[DFT-r2SCAN] YFeScCrN4 (C2/m, No. 12): E_f = -1.2 eV atom⁻¹
[DFT-r2SCAN] HfZr3Re6Zn2 (P3m1, No. 156): density = 13.75 g/cm3, signed distance to the hull of all other phases (positive above) = 15 meV atom⁻¹, energy of cohesion = 6.36 eV atom⁻¹, DOS at the Fermi level = 0.69 per eV per atom
[DFT-r2SCAN] LiTa6O6 (P4/mmm, No. 123): modulus of elasticity in shear = 160 GPa, elastic modulus = 399 GPa
[r²SCAN+U] Na2CaMn3Si6O18 (P1): site magnetic moment (max.) = 4.02 μ_B, volume magnetization μ0M = 0.00 T, ferromagnetic stabilization energy relative to the lowest competing magnetic order = -2 meV per magnetic atom
[DFT-r2SCAN] CdGaAsS (R3m, No. 160): E_f = -0.6 eV atom⁻¹
[r²SCAN+U] WO(BO3) (Cmm2): E_f = -2.2 eV atom⁻¹
[DFT-r2SCAN] MoMn3Al2Ge2 (P-4m2): stabilisation energy of non-collinear magnetic order with respect to the lowest-energy collinear order = 44.4 meV per magnetic atom, stabilisation energy of non-collinear magnetic order at fixed crystal structure = 44.7 meV per magnetic atom, energy lowering from the most stable planar or collinear to a non-coplanar spin structure = 0.0 meV per magnetic atom, stabilisation energy of the lowest-energy order found (collinear or non-collinear) with respect to the candidate's own magnetic order = 44.4 meV per magnetic atom, angle between moments on the nearest non-collinearly aligned neighbours = 81 degrees, resultant moment per magnetic site with spin orientations relaxed = 1.55 μ_B
[DFT-HSE06] Sr2NbMoO6 (P4/mcc, No. 124): calculated bandgap = 1.2 eV